Formula	Space group	Method	Remark	Result
rhombohedral AsPSnZn	R3m	r2SCAN+SOC	The undoped crystal's own electrons and holes change the coefficient by 10 μV/K or more up to 10¹⁹ per cm³ at 600 K and up to 10¹⁹ at 900 K, and the second set's often at heavier doping and lower temperature too. Those values, of which some even have their sign reversed, hang on the gap, and on giving electrons and holes the same relaxation time. r2SCAN usually makes a gap too narrow. HSE06 gives these bands a gap of 0.57 eV	equilibrium electron-hole pair density of the undoped crystal at 300 K 3.2e+16 cm^-3; equilibrium electron-hole pair density of the undoped crystal at 600 K 1.1e+18 cm^-3; equilibrium electron-hole pair density of the undoped crystal at 900 K 6.5e+18 cm^-3
CuAu-I Ga0.5Al0.5As	-	r2SCAN+SOC	-	equilibrium electron-hole pair density of the undoped crystal at 900 K 8.7e+15 cm^-3
ZrNiGe	Pnma	r2SCAN+SOC	The undoped crystal's own electrons and holes change the coefficient by 10 μV/K or more up to 10²¹ per cm³ at 300 K, up to 10²¹ at 600 K and up to 10²¹ at 900 K, and the second set's often at heavier doping and lower temperature too. Those values, of which some even have their sign reversed, hang on the overlap, and on giving electrons and holes the same relaxation time. HSE06 gives these bands no gap	equilibrium electron-hole pair density of the undoped crystal at 300 K 2.7e+20 cm^-3; equilibrium electron-hole pair density of the undoped crystal at 600 K 4.9e+20 cm^-3; equilibrium electron-hole pair density of the undoped crystal at 900 K 8.6e+20 cm^-3
Cu2CdGeS4	I-42m	HSE06+SOC	-	equilibrium electron-hole pair density of the undoped crystal at 900 K 2.1e+15 cm^-3
BiCuSF2	Cmcm	r2SCAN+SOC	-	equilibrium electron-hole pair density of the undoped crystal at 900 K 9.2e+15 cm^-3
chalcopyrite AGSe	-	HSE06+SOC	-	equilibrium electron-hole pair density of the undoped crystal at 900 K 3.3e+15 cm^-3
HT-GePtTi	-	r2SCAN+SOC	The undoped crystal's own electrons and holes change the coefficient by 10 μV/K or more up to 10²⁰ per cm³ at 300 K, up to 10²¹ at 600 K and up to 10²¹ at 900 K, and the second set's often at heavier doping and lower temperature too. Those values hang on the overlap, and on giving electrons and holes the same relaxation time. HSE06 gives these bands no gap	equilibrium electron-hole pair density of the undoped crystal at 300 K 1.2e+20 cm^-3; equilibrium electron-hole pair density of the undoped crystal at 600 K 3.1e+20 cm^-3; equilibrium electron-hole pair density of the undoped crystal at 900 K 6.4e+20 cm^-3
MgGeP2	P-4m2	HSE06+SOC	-	equilibrium electron-hole pair density of the undoped crystal at 600 K 4.2e+15 cm^-3; equilibrium electron-hole pair density of the undoped crystal at 900 K 2.3e+17 cm^-3